Simulation summary

crystal  symmetry  functional  formation energy [eV/atom]  experiment
pyrochlore Tl2Mn2O7  -  r²SCAN+U  -1.4  -
CsHfIO6  Imma  r2SCAN meta-GGA  -1.8  -
AlTaO4  P2/c  r2SCAN meta-GGA  -3.2  -
Y2Ge2Te  R-3m  r²SCAN+rVV10  -1.0  -
lithium magnesium orthosilicate (Li2MgSiO4)  I-4  HSE06 hybrid DFT  -2.7  -
Li8HfO6  R-3  r2SCAN meta-GGA  -2.4  -
MgHgO2  P63/mmc  HSE06 hybrid DFT  -1.5  -
NbIrGe  Pnma  r2SCAN meta-GGA  -0.6  -
strontium hexafluoroplumbate (SrPbF6)  R-3  DFT (PBEsol)  -2.7  -
Tc3B4C  P63/mmc  r2SCAN meta-GGA  -0.3  -
barium iodide (BaI2)  Pmn21  r²SCAN+rVV10  -2.0  BaI2 (Pnma): formation enthalpy = -602 kJ/mol, or -2.08 eV/atom (298 K)
Y2(CO3)2(SO4)  P21212  r2SCAN meta-GGA  -2.3  -